Ba2OI2 [Ibam] was studied in r²SCAN+rVV10, where its formation energy equals -2.51 eV atom⁻¹.
Within r²SCAN, α-copper gallium oxide is found to have a formation energy of -1.51 eV atom⁻¹.
neptunium trioxide [Pnma] was studied in r²SCAN, where its formation energy equals -2.96 eV atom⁻¹.
Within GGA-PBE, La2Au [Pnma] is found to have a formation energy of -0.57 eV atom⁻¹.
Within r²SCAN, Ho2LuNi2 [P4/mbm] is found to have a formation energy of -0.32 eV atom⁻¹.
Within r²SCAN+rVV10, calcium fluoroberyllate [I4_1/a] is found to have a formation energy of -3.94 eV atom⁻¹.
Within vdW-DF-cx, Be2TeSe [R3m] is found to have a formation energy of -0.56 eV atom⁻¹.
Ca3Ni5In [Imma] was studied in r²SCAN, where its formation energy equals -0.17 eV atom⁻¹.
Within r²SCAN, PrNiAs2 [I-4m2] is found to have a formation energy of -1.00 eV atom⁻¹.
Within r²SCAN, InNbTeO5(TeO3) [Pca21] is found to have a formation energy of -1.79 eV atom⁻¹.
MgZrN2 [I4_1/amd] was studied in r²SCAN, where its formation energy equals -1.61 eV atom⁻¹.
Within r²SCAN, Pt2NiAl [I4/mmm] is found to have a formation energy of -0.69 eV atom⁻¹.
Within r²SCAN, MgTiIr2Sb2 [I-42d] is found to have a formation energy of -0.68 eV atom⁻¹.
RaPtSi [P2_13] was studied in r²SCAN, where its formation energy equals -0.95 eV atom⁻¹.
Within r²SCAN, CaPtH6 [R-3m] is found to have a formation energy of -0.46 eV atom⁻¹.
Within r²SCAN, MgAl2GeAs4 [I-4] is found to have a formation energy of -0.46 eV atom⁻¹.
Within rev-vdW-DF2, Ag2HfCl6 [P-31m] is found to have a formation energy of -1.34 eV atom⁻¹.
NbMo3ReSn [Cmcm] was studied in r²SCAN, where its formation energy equals 0.00 eV atom⁻¹.
Within GGA-PBE, chromium disilicide [I4/mmm] is found to have a formation energy of -0.37 eV atom⁻¹. Experimentally, CrSi2 (hexagonal, P6222) has a formation enthalpy of -100.5 kJ/mol (298 K).
Within GGA-PBE, ThCr2Si2-type BaRh2As2 is found to have a formation energy of -0.82 eV atom⁻¹.
Within r²SCAN, YTaON2 [Ama2] is found to have a formation energy of -2.18 eV atom⁻¹.
NiAs-type magnesium telluride was studied in r²SCAN, where its formation energy equals -1.00 eV atom⁻¹. Experimentally, MgTe (wurtzite, P63mc) has a formation enthalpy of -209.3 kJ/mol (298 K).
Within r²SCAN, ScIrIn [Pnma] is found to have a formation energy of -0.73 eV atom⁻¹.
Within r²SCAN, UPt2Si2 [P4/nmm] is found to have a formation energy of -0.97 eV atom⁻¹.